* NiB (Cmcm), (001) surface, d<sub>slab</sub> = 7.5 Å: GGA-PBEsol E<sub>vac</sub> − E<sub>F</sub> 5.21 eV
* RuCuAl<sub>2</sub> (P4/mmm), (110) surface, d<sub>slab</sub> = 8.6 Å: GGA-PBE (remark: doubtful: it includes the strain energy of another functional's geometry) γ<sub>surf</sub> 1.53 J/m2
* TaNbTiN<sub>3</sub> (P3), neutral Ta-on-Ti antisite defect, supercell size: 36 atoms, reference: pure elements: GGA-PBEsol defect formation energy 0.31 eV
* Cd<sub>3</sub>S<sub>2</sub>Se (Imm2), (010) surface, d<sub>slab</sub> = 18.8 Å: HSE06@PBE EA 4.44 eV
* B<sub>2</sub>PN (P-4m2): PET-MAD-S 1.6 (machine-learned potential) mixing enthalpy with respect to F-43m BN and F-43m BP 589.8 meV per atom
* TaSi3Ge4 (P-43m), Al substituting for Si, 16.7% Al: LDA (remark: doubtful) electronic DOS in a window of about ±0.4 eV centered on the Fermi energy 0.255 states/eV per atom
* GaAlN2 (P3m1): GGA-PBE length of lattice vector a 3.172 Å, c-axis length 5.143 Å, crystallographic density D<sub>x</sub> 4.623 g/cm³, mean nearest-neighbour distance 1.922 Å, minimum interatomic distance 1.908 Å
* bcc Ta, (110) surface, d<sub>slab</sub> = 16.3 Å: EAM (force field) γ<sub>surf</sub> 1.76 J/m2; vs experiment: Ta (Im-3m): mean surface energy 2.5 J/m² (solid-vapor, at the melting point)
* HfNbC<sub>2</sub> (P-6m2): r²SCAN length of lattice vector a 3.196 Å, c-axis length 5.320 Å, crystallographic density D<sub>x</sub> 10.42 g/cm³, mean nearest-neighbour distance 2.262 Å, minimum interatomic distance 2.248 Å
* chalcopyrite CuAlSe<sub>2</sub>: PET-OMAD-S (machine-learned potential) G<sub>H</sub> 26.76 GPa, Young's modulus E in the Hill approximation 71.24 GPa, elastic constant C<sub>11</sub> 91.84 GPa, elastic constant C<sub>12</sub> 58.46 GPa, elastic constant C<sub>13</sub> 60.12 GPa, elastic constant C<sub>33</sub> 91.32 GPa
* TlGaAlP<sub>3</sub> (Imm2), (010) surface, d<sub>slab</sub> = 8.0 Å: GGA-PBE E<sub>vac</sub> − E<sub>VBM</sub> 5.18 eV
* ordered Ga<sub>0.6</sub>Al<sub>0.4</sub>N (R3m), neutral vacant Al site (site 2 of 2), supercell size: 40 atoms, reference: pure elements: LDA (remark: doubtful: it includes the strain energy of another functional's geometry) defect formation energy 9.51 eV
* RuNiSi<sub>4</sub> (P4/mmm), (101) surface, d<sub>slab</sub> = 12.8 Å: PW91 (remark: doubtful: it includes the strain energy of another functional's geometry) γ<sub>surf</sub> 1.04 J/m2
* Nb<sub>2</sub>VSn (Ama2): PET-MAD-S 1.6 (machine-learned potential) volume 17.5 A^3/atom
* cotunnite-type SrH<sub>2</sub> (Pnma), (001) surface, d<sub>slab</sub> = 7.2 Å: r²SCAN separation of the film's two opposite outermost atomic planes 5.819 Å, minimum interatomic distance 2.385 Å
* ordered Ta<sub>0.25</sub>Nb<sub>0.75</sub> (Fm-3m), (110) surface, d<sub>slab</sub> = 4.6 Å: LDA calculated band gap 0.00 eV